At the a collision-limit estimate on ωB97M(2)//PBE0-D3(BJ) level, the gas-phase reaction [Y(SiMe3)3]2 → 2 Y(SiMe3)3 (remark: not checked against measurements) shows a log10 of an upper bound on the high-pressure rate constant in s⁻¹ (200 °C) of -18.7, a log10 of an upper bound on the high-pressure rate constant in s⁻¹ (300 °C) of -11.6 and a log10 of an upper bound on the high-pressure rate constant in s⁻¹ (400 °C) of -6.7.
According to PBEsol, tungsten at a substitutional site (W_Co) in face-centered cubic Co (remark: the same calculation in RPBE missed its lab check) has an isotropic principal value of the elastic dipole (positive if it expands the crystal) of 4.4 eV.
At the LAK on r2SCAN geometries level, an O atom (bonded to 2 In and 1 Ga; 3.45 Å from the defect) at an O vacancy (charge +2; the missing O was bonded to 3 In; nearest metals In at 2.3 Å, In at 2.5 Å, In at 2.7 Å, Ga at 3.3 Å and Ga at 3.9 Å) in amorphous In-Ga-Zn oxide (In:Ga:Zn = 1:2:1) (remark: such values missed their lab check; a learned potential made the glass) shows a quadrupole coupling C_Q of ¹⁷O of 5.19 MHz.
At the DD-r2SCAN level, antisite nitrogen on the gallium sublattice (N_Ga) in wurtzite GaN (charge-state-specific ground-state geometry) (remark: not checked against measurements) shows a relaxation volume (charge +1, Fermi level at the valence band top) of -7.7 Å³, a relaxation volume (charge +1, Fermi level at the conduction band bottom) of -1.7 Å³, a slope of the formation energy with tensile biaxial strain in the (001) plane (charge +1, Fermi level at the valence band top) of 306 meV/% and a slope of the formation energy with tensile strain under uniaxial stress along [100] (charge +1, Fermi level at the valence band top) of 103 meV/%.
According to scalar-relativistic r2SCAN, an isolated neutral Ar–Ru atom pair (lowest-energy electronic solution found) has a highest occupied orbital energy (0.6 Å apart) of -5.53 eV, a highest occupied orbital energy (0.7 Å apart) of -5.84 eV, a highest occupied orbital energy (0.8 Å apart) of -5.55 eV, a highest occupied orbital energy (0.9 Å apart) of -5.09 eV, a highest occupied orbital energy (1 Å apart) of -4.84 eV and a highest occupied orbital energy (1.1 Å apart) of -4.92 eV.
According to r2SCAN-D4//ωB97X-D3(BJ), the gas-phase dissociative electron attachment e⁻ + Mn(MeCp)(CO)3 → Mn(MeCp)(CO)2⁻ + CO (remark: not checked against measurements; the double hybrid and the other functionals disagree) has a thermochemical threshold energy at 0 K of 0.88 eV.
At the rev-vdW-DF2 level, the reaction 6 Pt(CH2CHCH2)2(g) + 5 SiH3N(CH3)2(g) → Pt6Si5(s) + 12 CH3CHCH2(g) + 4 HN(CH3)2(g) + CH3NCH2(g) (remark: this method missed its lab check, putting depositions too far uphill) shows an electronic reaction energy of -17.28 eV, a reaction free energy with each gas at 1 bar (200 °C) of -21.36 eV, a reaction free energy with each gas at 1 bar (300 °C) of -22.39 eV and a reaction free energy with each gas at 1 bar (400 °C) of -23.39 eV.
At the r2SCAN-D4/SMD//B3LYP-D4 level, the aqueous oxidation of the Si-H bond of Si(BH3⁻)(SiH3)(OH)-H (a cluster model of silicon with boron) by HO2⁻ (1 M etchant, +3 explicit H2O, multi-step oxidation) (remark: this method missed its lab check; continuum solvation is poor at so high a charge) shows a Gibbs energy barrier at 25 °C (largest rise from the reactants or any minimum reached first) of 53.9 kJ/mol and a log10 of the Eyring rate per bond in s⁻¹ (25 °C, 1 mol/L of etchant) of 3.3.